With DFT-PBE, we obtain for LaAlO3 (I4/mcm) (-3% uniaxial strain along [001]) a lowest optical phonon at the zone centre (negative if imaginary) of -86.53 cm⁻¹.
Calculations on a 2D slab of WMoS4 (uniaxial Δa/a0 = +0.8%, with a the shortest lattice vector) with DFT-PBEsol yield an energy relative to the unstrained cell of 0.782 meV/atom and a uniaxial stress, positive in tension of 1.088 N/m.
With GLLB-SC, we obtain for BiSbSeTe2 (C2/m) (-0.8% (100) biaxial strain) a theoretical smallest direct gap of 0.478 eV.
Calculations on Ga4AsP3 (P-43m) (+1.2% axial strain in the [110] direction) with DFT-PBE yield a volume of 21.7 Å³/atom.
Calculations on Sc3TiN4 (Pm-3m) with WC yield a formation energy of -2.34 eV/atom.
With DFT-PBEsol, we obtain for KLaHf2O6 (P4/mmm) a mean electron effective mass of 0.55 m_e.
Calculations on Ga3AlP4 (P3m1) with PBE0@PBE yield a theoretical smallest direct gap of 2.893 eV.
In the lab, SnO2 (rutile, P42/mnm) shows a band gap of 3.7 eV. With HSE06@PBE, we obtain for SnO2 (P21) a theoretical smallest direct gap of 3.727 eV.
With DFT-r2SCAN, we obtain for Mg3SeTe2 (Imm2) (+0.75% (010) biaxial strain) a lattice constant a of 4.479 Å, a lattice constant b of 13.27 Å, a lattice constant c of 6.314 Å, a density of 3.603 g/cm³, a mean distance to the nearest neighbour of 2.661 Å and a shortest distance from Te to its first shell of neighbours of 2.789 Å.
With DFT-PBE, we obtain for KPb2 (Fd-3m) a formation energy of -0.16 eV/atom.
With DFT-HSE06, we obtain for MnZnS2 (Cm) (-0.5% biaxial strain in the (001) plane) a largest spin moment on one atom of 4.195 μB.
Calculations on PbZnTe2 (P3m1) (on the lattice of PbCdTe2) with DFT-HSE06 yield a theoretical band gap of 1.28 eV.
With HSE06@PBE, we obtain for SnGe2SiO8 (C2) a theoretical band gap of 4.62 eV.
Calculations on Sn5Si3 (Cm) (under +1.5% shear between [010] and [001]) with DFT-r2SCAN yield an energy relative to the unstrained cell of 0.747 meV/atom and a shear stress of 0.554 GPa.
With LAK, we obtain for Hf2CrN3 (P-6m2) (at p = 4 GPa) a density of states within about 0.2 eV of the Fermi level of 0.412 states/eV per atom.
With DFT-r2SCAN, we obtain for KLaTi2O6 (P4/mmm) (P4/mmm-ordered, unlike-pair fraction 67%) a volume of 12.0 Å³/atom.